HSE06 hybrid DFT run on lead diselenide [I4/mcm], (100) face, 12.8 Å thick finished: calculated VBM–CBM gap = 0.52 eV
HISS run on chromium(V) fluoride [C2/c], substitutional Cl on the F site (Cl_F) (site 2 of 3), 1 of 30 replaced (remark: doubtful) finished: calculated largest gap near E_F = 2.187 eV
BEEF-vdW run on Pb4S3Te [Cm], neutral H interstitial (H_i), 32-atom supercell, referenced to the pure elements (remark: doubtful: it includes the strain energy of another functional's geometry) finished: formation enthalpy = 1.11 eV
r2SCAN meta-GGA run on Ti3NbNiCu3 [Pmm2] finished: average bond length from Nb to its 14 closest atoms = 2.869 Å